DFT results

When Ti adatom on freestanding h-BN monolayer with a B vacancy, biaxially stretched by 6% is calculated with rev-vdW-DF2 on r2SCAN+rVV10 geometries (remark: not checked against measurements), the through-sheet diffusion barrier from where the atom lands is 0.26 eV.
We ran r2SCAN on an extra Al atom in porous OSG (SiCOH) with CH3:Si = 2:3 (charge +1, mean over cells) (remark: not checked against measurements; the glass is a bond-switching model) and found that its barrier to diffuse 10 Å from its lowest-energy site is 3.64 eV.
When Al(CH3)2Cl on the (211) surface of rhodium is calculated with rev-vdW-DF2 (remark: some starts fell apart, so it may be short-lived), the shortest adsorbate-to-substrate Al–Rh bond distance is 2.45 angstrom, the shortest adsorbate-to-substrate C–Rh bond distance is 2.12 angstrom, the shortest adsorbate-to-substrate Cl–Rh bond distance is 2.42 angstrom, the longest intra-adsorbate Al-C bond length is 2.42 angstrom and the adsorbate Al–Cl bond length is 2.31 angstrom.
When the reaction MoH2Cp2* → MoH2(Cp)* + (Cp)* on Mo(321) is calculated with RPBE//rev-vdW-DF2 (remark: the saddle has no imaginary mode on a rigid slab; it probably has a faster way to split; the top lies below the separated reactants or products), the reaction barrier measured from the adsorbed reactant is -0.04 eV and the ETS − E(gas-phase reactant) is -2.25 eV.
When CF4 on Si(100)-(2×1) where every dimer carries one OH on one atom and one H on the other, the OH always on the same side of the row (coverage 0.85 per nm², intact) is calculated with RPBE-D3//r2SCAN+rVV10 (remark: not checked against measurements), the adsorption energy E_ads (negative = exothermic) is -0.09 eV.
When the beryllium–platinum neutral-atom pair in isolation (lowest electronic state found, head-on collision, by centre-of-mass energy) is calculated with scalar-relativistic ωB97M-V (remark: not checked against measurements; lacks spin-orbit coupling, which matters here), the minimum approach distance at an energy of 1 eV is 1.426 angstrom, the minimum approach distance at an energy of 3 eV is 1.360 angstrom, the minimum approach distance at an energy of 10 eV is 1.219 angstrom, the minimum approach distance at an energy of 30 eV is 1.034 angstrom and the minimum approach distance at an energy of 100 eV is 0.799 angstrom.
We ran PBE0-D3(BJ)//ωB97X-D3(BJ) on dissociative electron attachment to gas-phase CH2FCF2 yielding H⁻ and C2HF3 (parent molecule: 1,1,2-trifluoroethyl radical) (remark: not checked against measurements) and found that its thermochemical reaction threshold ΔE(0 K) is 1.29 eV.
When a Si dangling bond (backed by two Si and one O) near the interface of SiO2 on Si(001) under 1.5% biaxial tension (0.8 Å into the Si from interface 2) is calculated with HSE06 (remark: one site in one model; this method failed its lab check), the effective Hubbard correlation energy U of the defect at charge 0 is 0.78 eV.
We ran r2SCAN+rVV10 on tetragonal (P42/nmc) Hf0.5Zr0.5O2 with Gd on 6.25% of the cation sites and compensating vacancies on 1.56% of the O sites (clamped to the polar phase's (001) plane at -2% biaxial strain, in its own lowest orientation, one quasi-random Hf15Zr15Gd2O63 cell) (remark: not checked against measurements) and found that its one third of the trace of the optical dielectric tensor is 4.88.
When an arsenic atom occupying a hafnium lattice site (AsHf) in m-HfO2 (charge 0, spin 1/2, about C1 symmetry, nucleus: O with 3 Hf at 2.13 to 2.23 Å and 1 As at 2.28 Å, 2.28 Å from the atom with the most spin) is calculated with DD-PBE0 on HSE06 geometries (remark: this charge is never the stable one), the ¹⁷O isotropic hyperfine coupling constant is -40.6 MHz, the electron–nuclear dipolar coupling constant T for ¹⁷O (A∥ = A_iso + 2T) is -20.5 MHz, the ¹⁷O quadrupole coupling constant is -2.39 MHz and the net unpaired spin inside the atomic Voronoi polyhedron is 0.129 electrons.
When wurtzite-type GaN with yttrium substituted on 16.7% of the cation sites ((0001) film at -2% biaxial strain, one quasi-random Ga40Y8N48 cell) is calculated with PBEsol (remark: not checked against measurements), the static relative permittivity εr normal to c at constant strain is 10.87 and the static relative permittivity εr along c at constant strain is 12.57.
When the reaction SiH3N(CH3)2(g) + Si2H6(g) → CH3N(CH3)SiH2SiH3(g) + SiH4(g) is calculated with transition-state theory with Eckart tunneling on PW6B95-D3(BJ)//ωB97X-D3(BJ) (remark: not checked against measurements), the log10 of the high-pressure-limit rate constant (cm³ molecule⁻¹ s⁻¹) at 100 °C is -44.3, the log10 of the high-pressure-limit rate constant (cm³ molecule⁻¹ s⁻¹) at 200 °C is -38.2, the log10 of the high-pressure-limit rate constant (cm³ molecule⁻¹ s⁻¹) at 300 °C is -34.2 and the log10 of the high-pressure-limit rate constant (cm³ molecule⁻¹ s⁻¹) at 400 °C is -31.3.